First-principles data

Calculations on HgZnTe2 in I-42d, tetragonal with MS-B86bl yield a calculated electronic band gap of 0.21 eV.

Calculations on a neutral vacant nitrogen site (Va_N) (next to 3 In, 2 Sc and 1 Y) in YSc4In3N8 in P2/m, monoclinic (32-atom host supercell, chemical potentials taken from the elemental phases) with DFT (r2SCAN) yield an E_f of 2.86 eV.

With rVV10, we obtain for TiCr2Te5S in Cm, monoclinic a mean atomic volume of 26.0 A^3/atom.

Calculations on the (110) surface of Ti5Se4 in I4/m (20.3 Å film) with DFT (r2SCAN) yield an electronic density of states near the Fermi level (within about 0.2 eV) of 0.671 states/eV per atom.

Calculations on Zr2InN (001) in Cmcm, orthorhombic (slab thickness = 9.2 Å) with DFT (r2SCAN) yield a calculated electronic band gap of 0.00 eV.

Calculations on substitutional gallium on the tin site (Ga_Sn) in SrSnF6 in Fm-3m, cubic (substitution level 1/4) with DD-RSH-CAM yield a calculated maximum bandgap in the neighbourhood of the Fermi energy of 6.319 eV, a calculated ε(lowest unoccupied) − ε(highest occupied) of 5.811 eV, a M_tot per cell of 1 Bohr magnetons and a largest atomic spin magnetic moment of 0.152 Bohr magnetons.

Calculations on a neutral vacant selenium site (Va_Se) (next to 2 Te) in BaTeSe in Imm2, orthorhombic (36-atom simulation cell) with hybrid DFT (HSE06) yield an electronic density of states near the Fermi level (within about 0.4 eV) of 0.132 states/eV per atom.

With PET-OMAD-S (machine-learned potential), we obtain for AgSn4Se5 in I4/m, tetragonal (remark: without LO-TO splitting) a highest phonon wavenumber at q = 0 (without LO–TO splitting) of 133 cm-1.

Calculations on CaCoPdGe2 (100) in I-4m2, tetragonal (slab thickness = 6.1 Å) with hybrid DFT (HSE06) (remark: doubtful: it includes the strain energy of another functional's geometry) yield a γ_surf of 1.23 J m⁻².

Calculations on substitutional titanium on the tungsten site (Ti_W) (site 1 of 2) in W4MoC5 in P-6m2, hexagonal (substitution level 1/16) with HSEsol yield an electronic density of states near the Fermi level (within about 0.4 eV) of 0.181 states/eV per atom.

Calculations on B20 FeSi with hybrid DFT (HSE06) yield a calculated maximum bandgap in the neighbourhood of the Fermi energy of 1.486 eV and a calculated ε(lowest unoccupied) − ε(highest occupied) of 1.486 eV. As measured, FeSi (P213) has a band gap of 0.06 eV (B20, approximate value).

With r2SCAN+rVV10, we obtain for a neutral vacant chromium site (Va_Cr) (site 2 of 2) in Cr2NbMoN4 in P3m1, trigonal (32-atom simulation cell) (remark: doubtful) a spin polarization near the Fermi level of 1.46 % and a largest atomic spin magnetic moment of 2.295 Bohr magnetons.

Calculations on Nb6Mo5Al in C2/m, monoclinic with r2SCAN+SOC yield an electronic density of states near the Fermi level (within about 0.4 eV) of 0.616 states/eV per atom.

With DFT (PBEsol), we obtain for a neutral Al vacancy in Zn7Al in P-6m2 (48-atom cell, Zn-rich) an E_f of 0.42 eV.

Calculations on SrPdF6 (11-20) in R-3m, rhombohedral (slab thickness = 14.5 Å) with TASK yield a calculated electronic band gap of 2.30 eV.

Calculations on substitutional zinc on the niobium site (Zn_Nb) in WC-type NbN in P-6m2, hexagonal (with 25% zinc) with MS-PBEl yield an electronic density of states near the Fermi level (within about 0.4 eV) of 0.432 states/eV per atom.

Calculations on a 2D sheet of La2GeI2 in P-3m1, trigonal (3-layer) with HSE06+D3(BJ) yield a calculated direct band gap of 0.767 eV.

Calculations on Ga2Al3PAs4 (11-20) in R3m, rhombohedral (slab thickness = 8.0 Å) with hybrid DFT (HSE06) yield a mean distance to the closest neighbouring atom of 2.406 Å, a slab thickness between the outermost nuclei of 6.533 Å and a separation of the closest pair of atoms of 2.322 Å.

With BEEF-vdW, we obtain for a neutral boron interstitial defect (B_i) in NbPt3Ni8 in P3m1, trigonal (36-atom host supercell, chemical potentials taken from the elemental phases) (remark: doubtful: it includes the strain energy of another functional's geometry) an E_f of 0.98 eV.

Calculations on substitutional tin on the antimony site (Sn_Sb) in RhSbSe in P213, cubic (substitution level 1/16) with hybrid DFT (HSE06) yield a calculated maximum bandgap in the neighbourhood of the Fermi energy of 1.063 eV and a calculated ε(lowest unoccupied) − ε(highest occupied) of 0.000 eV.

With mBEEF, we obtain for a neutral In interstitial in Pt8In2P in P4/mmm (33-atom cell, from the pure elements) (remark: doubtful: it includes the strain energy of another functional's geometry) an E_f of 2.44 eV.

Calculations on MnIr5Sn6 in P321, trigonal (widely separated impurity pair) with MS2 (remark: doubtful: it includes the strain energy of another functional's geometry) yield a pair binding energy (negative = bound) of -0.040 eV.

With HSE03+SOC, we obtain for HfTi2C2N in I4mm, tetragonal a calculated electronic band gap of 0.00 eV.

With r2SCAN+SOC, we obtain for the neutral barium self-interstitial (Ba_i) in BaMg2Ag4Zn in R-3m, rhombohedral (32-atom simulation cell) an electronic density of states near the Fermi level (within about 0.4 eV) of 0.417 states/eV per atom.

With HLE17, we obtain for substitutional platinum on the silicon site (Pt_Si) in A15 Mo3Si (substitution level 1/8) an electronic density of states near the Fermi level (within about 0.4 eV) of 0.548 states/eV per atom.

With DFT (PBEsol), we obtain for substitutional vanadium on the tin site in wurtzite-stannite Ag2HgSnSe4 (substitution level 1/4) a M_tot per cell of 0.925 Bohr magnetons and a largest atomic spin magnetic moment of 0.907 Bohr magnetons.

With DFT (PBEsol), we obtain for the (100) surface of Sc2InN3 in P4/nmm (9.6 Å film) a work function of 3.67 eV.

Calculations on ZrNbAlC in P-6m2, hexagonal with DFT (PBEsol) yield an electronic density of states near the Fermi level (within about 0.2 eV) of 0.382 states/eV per atom, a shear modulus (VRH average) of 104.0 GPa, a modulus of elasticity (Hill average) of 256.4 GPa, a single-crystal elastic constant C11 of 296.5 GPa, a single-crystal elastic constant C12 of 93.89 GPa and a single-crystal elastic constant C13 of 99.05 GPa.

With r2SCAN+rVV10, we obtain for Ca2AgZn3Sn4 in P-4m2 an electronic density of states near the Fermi level (within about 0.4 eV) of 0.230 states/eV per atom.

With vdW-DF3-opt1, we obtain for Ca2Pd2Au3 (110) in C2/m, monoclinic (slab thickness = 12.0 Å) a work function of 3.56 eV.

With hybrid DFT (HSE06), we obtain for HgZn2SSe2 (010) in Cm, monoclinic (slab thickness = 6.0 Å) a valence band maximum below the vacuum level of 6.23 eV.

Calculations on Zn5SSe2Te2 in Cm, monoclinic with HISS yield a calculated electronic band gap of 2.34 eV.